Calculations on the Se_Te defect in SnAg2STe2 (space group Cm) (substituted fraction x = 1/12) with TM (remark: doubtful: it includes the strain energy of another functional's geometry) yield a substitution energy of -0.23 eV.
With PET-OMat-S+D3(BJ) (machine-learned potential), we obtain for the Au_Tl defect in TlNaCs2F6 (space group Fm-3m) (substituted fraction x = 1/4) a substitution energy of 3.86 eV.
With SevenNet-l3i5 (machine-learned potential), we obtain for the Ru_Sn defect in rutile SnO2 (space group P42/mnm) (substituted fraction x = 1/8) a substitution energy of 2.89 eV.
With PET-OMat-S+D3(BJ) (machine-learned potential), we obtain for the Al_Mg defect in Ga2MgSe2Te2 (space group P1) (substituted fraction x = 1/5) a substitution energy of 0.96 eV.
Calculations on the Si_Ga defect in Ga3Sc10As3 (space group P-62m) (substituted fraction x = 1/6) with r²SCAN+SOC (remark: doubtful: it includes the strain energy of another functional's geometry) yield a substitution energy of -0.51 eV.
Calculations on the Sb_P defect (site 3 of 4) in In2PAs (space group P3m1) (substituted fraction x = 1/12) with AM05 (remark: doubtful: it includes the strain energy of another functional's geometry) yield a substitution energy of 0.34 eV.
With r²SCAN+SOC, we obtain for Sc substituting for Zr in ZrCuGa (space group F-43m) (1 in 8) (remark: doubtful: it includes the strain energy of another functional's geometry) a substitution energy of 0.30 eV.
Calculations on Mg substituting for In in InGa3 (space group P4mm) (1 in 8) with MS0 (remark: doubtful: it includes the strain energy of another functional's geometry) yield a substitution energy of -0.58 eV.
Calculations on the Hf_Sc defect in Sc2LuLaO6 (space group Imm2) (substituted fraction x = 1/6) with r²SCAN+rVV10 yield a substitution energy of 2.05 eV.
With DFT-HSE06, we obtain for vanadium on the Ta site in Ta2N (space group P-31m) (substituted fraction x = 1/18) a substitution energy of 0.28 eV.
With DFT-r2SCAN, we obtain for the Mo_Nb defect in Cu4RhNb (space group F-43m) (substituted fraction x = 1/4) a substitution energy of 1.49 eV.
With DFT-PBEsol, we obtain for the Ag_Cu defect (12-fold site) in Al6Cu7 (space group R-3m) (substituted fraction x = 1/28) (remark: doubtful) a substitution energy of 0.58 eV.
Calculations on the Pt_Ag defect in Al2AgSc2 (space group P4/mbm) (substituted fraction x = 1/6) with DFT-r2SCAN yield a substitution energy of -2.09 eV.
With PET-MAD-S 1.6+D3(BJ) (machine-learned potential), we obtain for the S_P defect (site 1 of 5) in Al3B5P5As3 (space group P3m1) (substituted fraction x = 1/15) (remark: doubtful: the cells may differ in a second way, such as a distortion that only some of them made, so their differences needn't come from the stated change) a substitution energy of 0.78 eV.
Calculations on the Ta_Mo defect (site 1 of 2) in Co5RhMo2 (space group Amm2) (substituted fraction x = 1/8) with DFT-PBEsol yield a substitution energy of -0.83 eV.
Calculations on the Li_Au defect (11-fold site) in Al2Au7Mg (space group Fmmm) (substituted fraction x = 1/21) with PET-OMat-S (machine-learned potential) yield a substitution energy of -0.24 eV.
Calculations on Mn substituting for Nb in Nb (space group Im-3m) (1 in 54) with DFT-HSE06 (remark: doubtful) yield a substitution energy of 1.60 eV.
Calculations on the Bi_Te defect in CdAg2SiSe2Te2 (space group Fmm2) (substituted fraction x = 1/8) with SG4 (remark: doubtful: it includes the strain energy of another functional's geometry) yield a substitution energy of 1.13 eV.
Calculations on the Sn_P defect in ZnAgPO4 (space group I-4) (substituted fraction x = 1/5) with DFT-HSE06 (remark: doubtful: it includes the strain energy of another functional's geometry) yield a substitution energy of 7.31 eV.
Calculations on the Bi_Sb defect in GaIn3As2Sb2 (space group Pmm2) (substituted fraction x = 1/8) with r²SCAN+D3(BJ)-ATM+SOC (remark: doubtful: it includes the strain energy of another functional's geometry) yield a substitution energy of 0.51 eV.
With PET-OMat-S+D3(BJ) (machine-learned potential), we obtain for the Ge_Mg defect in zinc-blende MgSe (substituted fraction x = 1/27) a substitution energy of 2.77 eV.
Calculations on the Sb_Ir defect (site 1 of 2) in Ir2Si (space group Pnma) (substituted fraction x = 1/16) with DFT-HSE06 yield a substitution energy of 2.63 eV.
With DFT-r2SCAN, we obtain for the Hf_V defect (site 1 of 2) in monoclinic VInO4 (space group C2/m) (substituted fraction x = 1/4) (remark: doubtful: it relaxed to a cell whose proportions differ from the given one's by over 8%) a substitution energy of 0.08 eV.
Calculations on As substituting for S (next to 2 Sn and 1 Ta) in TaSn3S4Se4 (space group P2/m) (1 in 8) with PET-MAD-S 1.6 (machine-learned potential) (remark: doubtful: it includes the strain energy of another functional's geometry) yield a substitution energy of 1.48 eV.